Simulation summary

According to r2SCAN+rVV10 shifted to the HSE06 gap, triclinic C24H46Cl2P2Pt (space group P-1) has an E_onset (direct absorption, α = 1/μm) of 5.19 eV, a computed absorption onset relative to the band gap of 0.61 eV, an E_onset (direct absorption, α = 10/μm) of 5.22 eV, an absorption coefficient at 589 nm from direct transitions of 0.00 per μm and an ideal solar conversion efficiency of a 0.5 micron thick PV cell without phonon-assisted absorption of 0.0 %. At the DFT (r2SCAN) level, CaCeN2 (space group R-3m) shows an electron effective mass for density of states calculations of 11 m0, a Nc at 300 K of 9.3e+20 cm^-3, an energy of the next conduction band above the lowest one of 0.28 eV, a hole effective mass of 1.6 m0, a hole DOS effective mass of 4.4 m0 and a valence-band effective DOS at 300 K of 2.3e+20 cm^-3. At the DFT (r2SCAN) level, Rb3Tl3PtO8 (space group R-3m) shows a Rb-site Vzz of -12.6 ×10²¹ V/m², an electric field gradient asymmetry η at the rubidium nucleus of 0.02, an abs(CQ) for Rb of 40.7 MHz, a frequency of the uppermost Rb NQR line of 20.4 MHz, a Tl-site Vzz of 25.7 ×10²¹ V/m² and an electric field gradient asymmetry η at the thallium nucleus of 0.07. According to DFT (r2SCAN), hexagonal LaMg14Al (space group P-6m2) has a ratio of absorption cross-section to particle volume for a small sphere suspended in water at wavelengths of 400 to 700 nm of 8.5 μm²/μm³ and a ratio of absorption cross-section to particle volume for a small sphere suspended in water at wavelengths of 700 to 1350 nm of 2.0 μm²/μm³. According to DFT (r2SCAN), Sr2Rh3ZnSb4 (space group P-4m2) has a real relative permittivity (n² − k²) at 633 nm of -3.0 and an imaginary permittivity ε″ at 633 nm of 9.1. According to r2SCAN+rVV10, ZnInGaTe2Se2 (space group P1) has a mh* (19° from c) of 0.25 m0, an effective hole mass along a direction 16° from the a axis of 1.3 m0 and an effective mass of holes at 18° to the ac-plane normal of 5.1 m0. According to DFT (r2SCAN), tetragonal TaIr2 (space group I41/amd) has a minimum tantalum–iridium bond distance d_min of 2.70 Å. At the DFT (r2SCAN) level, hexagonal TaCo3B2 (space group P6/mmm) shows a L* value of 80, a CIELAB a* (+ red, − green) of 0.00, a b* (CIELAB color) of 3 and a C* (CIELAB color) of 3. According to DFT (r2SCAN), monoclinic LaY2Ni4Ga2 (space group C2/m) has a La-site Vzz of -8.87 ×10²¹ V/m², an electric field gradient asymmetry η at the lanthanum nucleus of 0.31, an abs(CQ) for La of 44.2 MHz, a frequency of the uppermost La NQR line of 9.38 MHz, an Y-site Vzz of 5.07 ×10²¹ V/m² and an electric field gradient asymmetry η at the yttrium nucleus of 0.55. At the DFT (r2SCAN) level, Zr3Cu4 (space group I4/mmm) shows an interband part of Im ε(ω) at a photon energy of 3 eV of 13 and an interband part of Im ε(ω) at a photon energy of 5 eV of 9.8. At the r2SCAN+U level, monoclinic Ca2TiNbO6 (space group P21/m) shows a conduction-band effective mass of 1.00 m0. At the r2SCAN+rVV10 level, monoclinic Nb3MoSe8 (space group Pm) shows a magnetization M of 0.00 Bohr magnetons per atom. At the DFT (r2SCAN) level, monoclinic GdBiO4 (space group P21/c) shows a conduction-band effective mass of 0.47 m0. At the r2SCAN+U level, orthorhombic perovskite NaVF3 shows an electron effective mass for density of states calculations of 0.56 m0, a Nc at 300 K of 1.1e+19 cm^-3, an energy separation to the next conduction band of the same spin of 1.15 eV and a spacing between the uppermost valence band and the next one of like spin of 0.00 eV. At the DFT (r2SCAN) level, orthorhombic BaLaGa3O7 (space group Cmm2) shows an elastic constant C44 of 30.3 GPa, an elastic constant C55 of 45.8 GPa and an elastic constant C66 of 44.1 GPa. At the DFT (r2SCAN) level, NaCeSn (space group P63/mmc) shows a Fermi-level DOS projected onto Ce 5d orbitals (per eV per Ce atom) of 0.19, a Fermi-level DOS projected onto Ce 4f orbitals (per eV per Ce atom) of 0.11, a Fermi-level DOS projected onto Sn 5s orbitals (per eV per Sn atom) of 0.001 and a Fermi-level DOS projected onto Sn 5p orbitals (per eV per Sn atom) of 0.074. At the r2SCAN+rVV10 level, triclinic C38H8F20Mo2N2O8 (space group P-1) shows a volume of 11.3 A^3/atom. At the DFT (r2SCAN) level, Zr3Ru4Al (space group R-3m) shows an average partial charge on zirconium by Bader partitioning of 1.57 e, an average partial charge on ruthenium by Bader partitioning of -1.54 e and an average partial charge on aluminum by Bader partitioning of 1.45 e. According to r2SCAN+U, monoclinic Y2AlVO6 (space group P21/c) has a n(Y 4d) per atom summed over filled states of 1.2, a barycentre of the filled part of the Y 4d band referenced to the valence band edge Ev of -4.59 eV, a n(Al 3p) per atom summed over filled states of 0.6, a barycentre of the filled part of the Al 3p band referenced to the valence band edge Ev of -5.64 eV, a n(V 3d) per atom summed over filled states of 3.1 and a barycentre of the filled part of the V 3d band referenced to the valence band edge Ev of -2.45 eV. According to DFT (r2SCAN), tetragonal Mg2AuInS4 (space group I-42m) has a formation energy from the elements of -1.02 eV per atom. According to r2SCAN+rVV10, C16H14N4OS (space group P-1) has a formation energy from the elements of 0.00 eV per atom. According to r2SCAN shifted to the HSE06 gap, hexagonal Ca6FeN5 (space group P63/mcm) has an ordinary index no at 589 nm (E ⊥ c) of 2.06 and a refractive index at 589 nm for light polarized along c of 2.38. According to r2SCAN+rVV10 shifted to the HSE06 gap, rhombohedral CsKLiBi (space group R3m) has a computed absorption onset relative to the band gap of 0.06 eV, an E_onset (direct absorption, α = 10/μm) of 1.71 eV, an absorption coefficient at 589 nm from direct transitions of 38 per μm and an ideal solar conversion efficiency of a 0.5 micron thick PV cell without phonon-assisted absorption of 12.5 %. According to DFT (r2SCAN), Y2NiPd3Ge4 (space group P-4m2) has an average Bader volume of Y of 15.8 Å3, an average Bader volume of Ni of 14.7 Å3, an average Bader volume of Pd of 20.4 Å3 and an average Bader volume of Ge of 17.6 Å3.